According to r²SCAN+rVV10, a free-standing (-111) film of 6 cation layers cut from monoclinic (P21/c) HfO2 (bare, doped with 1 Be for Hf and 1 O vacancy per 44 Å² cell, dopants in the second cation layer) (remark: this method missed its lab check; includes a move of the O vacancy to the surface) has a ΔE_seg(Be) relative to the middle of the film, < 0 if favorable of -0.681 eV per Be.
According to PBEsol on r²SCAN+rVV10 geometries, a substrate-free film of 7 cation planes cut parallel to (100) from a halite-type MgO crystal (Fm-3m) (3×3 cell, bare, doped with 1 Be for Mg per 79 Å² cell, dopants in the outermost cation layer) (remark: the same calculation in r2SCAN+rVV10 missed its lab check) has a ΔE_seg(Be) relative to the middle of the film, < 0 if favorable of -0.160 eV per Be.